Formula	Space group	System	Theory	Remark	ΔE_sub [eV]
Pt₂Si	P31m	Li substitutional on Si (9-fold site), 1 out of 9	SCAN+rVV10	doubtful: it includes the strain energy of another functional's geometry	1.3
Nb6MnAl	Pm-3	Cr substituting for Mn, 1 in 4	r²SCAN	-	0.2
BaCu6As2	P4/mmm	Ge substituting for As, 1 in 8	r²SCAN	-	0.9
CsLaTe₂	R3m	S substitutional on Te (site 1 of 2), 1 out of 14	r²SCAN	-	-0.7
VW₃Cr₄	P4/mmm	Fe substitutional on vanadium, 1 out of 4	r²SCAN	doubtful: the cells may be in different spin or electronic states, so their differences needn't come from the stated change	0.9
ZrTa₂Pt₂Se₁₀	P3m1	Bi substitutional on Pt (site 2 of 2), 1 out of 6	SOGGA11	doubtful: it includes the strain energy of another functional's geometry	0.7
ordered AlAs₀.₅Sb₀.₅	Cm	Bi substitutional on Sb (site 1 of 3), 1 out of 8	PET-MAD-S 1.6 (machine-learned potential)	-	0.5
Y3AlO6	Cmc21	Cd substituting for Al, 1 in 4	rev-vdW-DF2	doubtful: it includes the strain energy of another functional's geometry	7.3
C54 TiSi₂	Fddd	Ni substitutional on Ti, 1 out of 12	MACE-MPA-0 (machine-learned potential)	-	1.7
YIrBi	P31m	Sc substitutional on Y, 1 out of 9	vdW-DF3-opt1	doubtful: it includes the strain energy of another functional's geometry	0.3
Bi₂Se₃O₁₀	C2/c	As substitutional on Se (3-fold site), 1 out of 6	r²SCAN	-	-0.3
Ti₂WCuAl₈	Amm2	Si substitutional on Al (next to 6 Al, 2 Cu, 2 Ti and 2 W), 1 out of 24	GGA-PBEsol	-	0.1
MoNi5	F-43m	W substituting for Mo, 1 in 4	WC	doubtful: it includes the strain energy of another functional's geometry	-0.1
Ge₃N₄	I4₁/amd	Pt substitutional on Ge (6-fold site), 1 out of 12	optPBE-vdW	doubtful: it includes the strain energy of another functional's geometry	1.2
Pd3CuSe6	R3	S substituting for Se (site 1 of 2), 1 in 24	GGA-PBEsol	-	0.0
Sc₃In₂GaN₆	P3̄m1	C substitutional on N (next to 3 Ga and 3 In), 1 out of 18	GGA-PBEsol	-	3.1
Cu2ZnSiS4	Pmn21	C substituting for Si, 1 in 4	PET-MAD-S 1.6 (machine-learned potential)	-	4.2
V₃GaC₂	P6₃/mmc	Sn substitutional on Ga, 1 out of 8	OFR2	doubtful: it includes the strain energy of another functional's geometry	0.8
BeCdGe₂P₄	I4̄	Ag substitutional on Cd, 1 out of 5	GGA-PBEsol	-	0.9
CoAuCuSn₃	P3̄m1	Pd substitutional on Cu, 1 out of 6	HSE06	doubtful: it includes the strain energy of another functional's geometry	-1.1
In₂Ga₂P₃Sb	P3m1	Ge substitutional on P (site 1 of 3), 1 out of 12	MACE-MPA-0 (machine-learned potential)	-	1.0
Sr₂Pt₃ZnGe₄	C222	Sn substitutional on Ge (site 3 of 3), 1 out of 12	HSE06	doubtful: it includes the strain energy of another functional's geometry	-0.2
Y2ZnO4	C2/m	Bi substituting for Y (site 2 of 2), 1 in 8	WC	doubtful: it includes the strain energy of another functional's geometry	6.8
Sr₂Pt₃AgGe₄	C222	Si substitutional on Ge (site 3 of 3), 1 out of 12	MACE-MPA-0 (machine-learned potential)	-	-0.2